Computed values

TiWAs (P-62m)
functional: LAK
formation energy: -0.38 eV per atom

ScTiNi2 (P4/mmm)
functional: LDA
remark: doubtful: it includes the strain energy of another functional's geometry
formation energy: -0.45 eV per atom

NbPt2SSe5 (P3m1)
functional: LDA
remark: doubtful: it includes the strain energy of another functional's geometry
formation energy: -0.54 eV per atom

Ta4Fe2NiPdSn4 (I-4)
functional: HSE06
formation energy: -0.06 eV per atom

Hf2CoNiSi2Ge2 (P1), P1 order with 38% unlike pairs
functional: HSE06
remark: doubtful: it includes the strain energy of another functional's geometry
formation energy: -0.45 eV per atom

Cu2Tl2SiGeSe8 (C2)
functional: SevenNet-0+D3(BJ) (machine-learned potential)
formation energy: -0.25 eV per atom

MgPbSe2 (P4/mmm)
functional: r2SCAN
formation energy: -0.93 eV per atom

Zr2Ge (P4/nmm)
functional: PBEsol
formation energy: -0.74 eV per atom